reaction Mo((CH3)3CN)2(N(CH3)2)2* → Mo((CH3)3CN)2(N(CH3)2)* + N(CH3)2* on Mo(110) precovered with 24.0 B per nm², in-plane cell area 1.75 nm² by RPBE//rev-vdW-DF2 (remark: the search may have missed a lower arrangement of the layer; it binds differently on the clean surface) -> ΔE_a,app (covered − clean), with gas-phase reference states -1.13 eV
reaction Rh(acac)3* → Rh(CH3C(O)CHC(CH2)O)(acac)2* + H* on Rh(111) precovered with 23.5 B per nm², 1.57 nm² cell, acac: acetylacetonate by RPBE//rev-vdW-DF2 (remark: the layer has a lower arrangement that the search missed; the surface itself rearranges; the search may have missed a lower arrangement of the layer; the clean surface's cell may differ in width) -> ΔE_a,app (covered − clean), with gas-phase reference states -0.45 eV
the reaction CH3CH2OH* → CH3CHOH* + H* on Ru(0001) precovered with 1.3 PhEt per nm², 1.59 nm² cell, PhEt: ethylbenzene by r2SCAN+rVV10//rev-vdW-DF2 (remark: the same calculation in rev-vdW-DF2 missed its lab check on clean surfaces' barriers; the clean surface's cell may differ in width) -> ΔE_a,app (covered − clean), with gas-phase reference states 0.30 eV
the reaction O2* → 2 O* on Ir(111) precovered with 3.1 acac per nm², 1.61 nm² cell, acac: acetylacetonate by rev-vdW-DF2 (remark: this method missed its lab check on clean surfaces' barriers; the layer has a lower arrangement that the search missed; the barrier may be far too high, as the path may not begin at the reactant's lowest pose; counts from the reactant's rearranged layer; the top may be too high, as its layer is in a higher form than the reactant's; the search may have missed a lower arrangement of the layer; the clean surface's cell may differ in width) -> ΔE_a,app (covered − clean), with gas-phase reference states 0.38 eV